DFT results

Task: estimate the HSE06+rVV10 on r2SCAN+rVV10 geometries result for one Al atom on free-standing monolayer 1H-WS2 with a vacancy of one W and all its six S neighbours (remark: the same calculation in r2SCAN+rVV10 missed its lab check; the empty opening is metastable).
Answer: binding energy at the global-minimum site with respect to the free atom, positive if bound 7.38 eV and energy at the most stable site relative to an adatom on the pristine sheet -6.22 eV

Q: What does HSE06 on r2SCAN geometries give for an O atom (bonded to 1 In and 2 Ga at 1.83 to 2.19 Å) in low-density amorphous structure of InGaZnO4 at 4.75 grams per cubic centimetre (quenched, defect-free, sample ID 8) (remark: such values missed their lab check; a learned potential made the glass)?
A: The electric quadrupole coupling constant C_Q of the O-17 nucleus is 5.48 MHz.

Task: estimate the r2SCAN+rVV10 result for wurtzite-structure ZnO with 66.7% of its cation sites occupied by Mg (stress-free, single Mg32Zn16O48 special quasirandom structure, collective polarization reversal through the hexagonal-BN-like intermediate).
Answer: volume per cation at the transition state 22.86 Å^3, c/a (TS) 1.400 and computed E_gap (at the transition state) 2.95 eV

Q: What does r2SCAN ΔSCF on r2SCAN+rVV10 geometries give for an F atom (bonded to Mo, and to Ru of the surface; one of 3 alike) of intact adsorbed MoF6 on Ru(0001) with a quarter monolayer of atomic oxygen adsorbed at hcp hollows in a (2×2) arrangement (adsorbed at a surface density of 0.99 × 10¹⁴ per cm²) (remark: not checked against measurements; partly dissociated, with a bond stretched by over 18%)?
A: The F 1s binding energy shift relative to F bonded to Mo in gas-phase MoF6 (work function of the adsorbate-free surface added) is -4.52 eV, the initial-state term of ΔEB(F 1s) relative to F attached to Mo in MoF6 gas, after adding the work function Φ of the adsorbate-free surface is -1.75 eV and the F 1s final-state shift (screening part only) vs. Mo-bonded F in MoF6(g), after adding the adsorbate-free surface work function is -2.77 eV.

Q: What does PBE0-D3(BJ)/SMD//B3LYP-D4 give for the acid hydrolysis of the B–F bond in [B(OH)3–F]⁻ by H3O⁺ in aqueous solution (explicit solvation by 3 extra waters, 1 molar etchant, dissociative channel) (remark: this method missed its lab check)?
A: The ΔG of the reactant complex vs. separated reactants (25 °C) is -17.6 kJ mol⁻¹, the Gibbs energy of the first transition state relative to the separated reactants (B-F breaks and H transfer, 25 °C) is 23.5 kJ/mol, the free-energy change at 25 °C from the separated reactants to the intermediate with the bond broken and the site left vacant is -19.8 kJ mol⁻¹, the G(TS2) − G(separated reactants) for the B–O bond-forming and H-transfer step at 25 °C is 16.5 kJ mol⁻¹ and the G(product complex) − G(separated reactants) at 25 °C is 6.2 kJ mol⁻¹.

Task: estimate the transition-state theory on HSE06-D3(BJ)//r2SCAN+rVV10 result for the reaction Mo(CO)6 → Mo(CO)5* + CO on OH/4H-SiC(0001) (one OH on every first-layer Si) (0.98 nm² surface unit cell, gas-phase pressure of 10 Pa) (remark: r2SCAN+rVV10 missed its lab check on sticking probabilities; on the hexagonally stacked one of this polytype's two terraces).
Answer: log₁₀ of the net reaction rate per surface site (s⁻¹) at 150 °C, side reactions ignored -12.2, log₁₀ of the net reaction rate per surface site (s⁻¹) at 250 °C, side reactions ignored -9.7, log₁₀ of the net reaction rate per surface site (s⁻¹) at 350 °C, side reactions ignored -8.1 and log₁₀ of the net reaction rate per surface site (s⁻¹) at 450 °C, side reactions ignored -6.9

Q: What does r2SCAN+rVV10 give for Gd-doped zinc-blende AlN (33.3% of cations replaced) (σ = 0, single SQS configuration, Al32Gd16N48) (remark: not checked against measurements)?
A: The a-axis length is 4.669 Å.

Q: What does HSE06 on r2SCAN+rVV10 geometries give for an isolated slab with 6 metal-atom layers built from bulk ferroelectric Pca21 Hf0.5Zr0.5O2 in the (010) orientation (polar c axis, alternating Hf/Zr planes, 2 × (O → 2 F) per 27 Å² surface cell on each side) (remark: not checked against measurements; it may have no barrier to the lower form; only metastable; the k-mesh can miss a band edge)?
A: The average bulk-based EA of the two surfaces is 2.82 eV.